DFT results

| compound | case | method | remark | final-state energy with products adsorbed, relative to reactants at infinite separation [eV] | ΔE_rxn (separated reactants → separated products) [eV] |
|---|---|---|---|---|---|
| a-HfO2 slab with 6.7 surface OH per nm² | reaction O-[C2H6ClSi]* + Hf(NMe2)4 → O-Hf(NMe2)3* + [C2H6ClSi]NMe2 (Hf(NMe2)4 = tetrakis(dimethylamido)hafnium) at a full inhibitor layer of dichlorodimethylsilane (bound by SiMe2Cl2 + H* → SiC2H6Cl* + HCl; 3.3 per nm²), less one molecule per cell,, 1.19 nm² supercell | HSE06-D3(BJ)//r2SCAN+rVV10 | not checked against measurements; one patch of a glass that a learned potential made | 0.23 | -0.64 |